Cd2SeSO8 (Amm2) | HSE06@PBE | theoretical energy band gap 3.88 eV
cubic Co2ReGa (Fm-3m) | DFT (PBEsol) | lowest Γ-point phonon frequency excluding acoustic modes (imaginary reported as negative) 167.2 cm^-1
hcp Cu | DFT (PBEsol) | bulk modulus K 168 GPa; vs observed: Cu (fcc, Fm-3m): bulk modulus = 142 GPa
orthorhombic GaAlN2 (Pmc21) | hybrid DFT (HSE06) | theoretical energy band gap 4.33 eV
BiSb (F-43m) | RPBE | electronic density of states near the Fermi level (within about 0.2 eV) 0.498 states/eV per atom | mean Fermi speed 5.843 10⁵ m/s
In2PAs (Pmm2) | GFN1-xTB (tight binding) | cell volume per atom 27.3 Å³/atom
InY2AlN4 (P3m1), P3m1 order with 30% unlike pairs | DFT (PBEsol) | E_form -1.05 eV per atom
trigonal Pb2CdTe3 (P-3m1) | RPBE | G_Hill 18.39 GPa | polycrystalline Young's modulus (Hill) 47.49 GPa | c11 60.75 GPa | c12 26.45 GPa | c13 28.01 GPa
tetragonal Mg2CdZnS4 (I-42m), +2.4% (001) biaxial strain, out-of-plane dimension fixed | HSE06@PBE | theoretical smallest direct gap 3.048 eV
orthorhombic Pb2ZrHfO6 (Pmm2) | DFT (LDA) | theoretical energy band gap 2.12 eV
tetragonal Rb3Na2Br5 (I4/mmm), +3% isotropic strain within the (001) plane | r2SCAN+D3(BJ) | harmonic average of the effective mass of holes over crystal directions 1.822 m₀ | strain energy 7.659 meV atom⁻¹ | direction-averaged in-plane stress σip (positive for tension) 1.059 GPa
orthorhombic AlBP2 (Amm2) | rev-vdW-DF2 | ρ 2.163 g cm⁻³ | ⟨dNN⟩ 1.964 Å | cell length a 3.523 Å | lattice parameter c 6.334 Å | average distance from the P site to its first coordination shell 1.921 Å